First-principles data

amorphous InGaZnO4, O atom (neighbours Zn at 1.90 Å (which has 4 O), Zn at 2.01 Å (4 O), In at 2.09 Å (5 O), In at 2.12 Å (6 O); 3.67 Å from the defect) at an O vacancy holding one H (charge +1; as H on metal; the missing O was bonded to 2 Ga and 2 Zn; nearest metals Zn at 1.7 Å, Ga at 1.7 Å, Ga at 2.3 Å, Zn at 2.6 Å and Zn at 3.6 Å) by r²SCAN (remark: such values missed their lab check; a learned potential made the glass) → quadrupole coupling C_Q of ¹⁷O 1.07 MHz, field-gradient asymmetry η 0.80